Calculated properties

formula; system; theory; remark; result
attack of aqueous HF2⁻ on the SiGe cluster model SiF3-Si(SiH3)2GeH3 with cleavage of the Si–Si bond; 3 additional explicit water molecules, 1 M etchant, associative mechanism; ωB97M-V/C-PCM//B3LYP-D4; "this method missed its lab check; in ωB97M-V/SMD it lies below a neighboring minimum, so is no barrier from that side"; ΔG‡ of TS4 (H transfer) measured from the separated reactants at 25 °C -5.3 kJ mol⁻¹
the aqueous cleavage of the Si-O bond of SiF3-OAl(OH)3⁻ (a cluster model of a silicate of Al) by HF with H3O⁺; 3 further explicit waters, etchant at 1 mol/L, its parts already together, associative path; LC-ωPBE-D3(BJ)/SMD//B3LYP-D4; "this method missed its lab check; in ωB97M-V/SMD it lies below a neighboring minimum, so is no barrier from that side; includes the metal's uptake of water; the metal may hold too few waters; forms with a further bridge, which can be much lower, were left out"; ΔG‡ of TS4 (H transfer) measured from the separated reactants at 25 °C -49.4 kJ mol⁻¹
cleavage of the Si–O bond by aqueous OH⁻ in the SiF3-OSi(OH)3 cluster model of SiO2; 4 additional explicit water molecules, 1 M etchant, associative mechanism; ωB97M-V/SMD//B3LYP-D4; this method missed its lab check; "fourth-TS Gibbs energy measured from the separated reactants, Si-O breaks and 2 H transfers, 25 °C -25.0 kJ mol⁻¹; product-complex free energy at 25 °C, referenced to the free reactants -79.7 kJ mol⁻¹"
H3PO4-assisted hydrolysis of the Si-O bond of SiF3-OH in aqueous solution; 3 additional explicit water molecules, 1 M etchant, associative mechanism; LC-ωPBE-D3(BJ)/SMD//B3LYP-D4; this method missed its lab check; "Gibbs free energy of the fourth transition state (Si-O bond cleavage) relative to the separated reactants at 25 °C 29.2 kJ mol⁻¹; product-complex free energy at 25 °C, referenced to the free reactants 8.8 kJ mol⁻¹"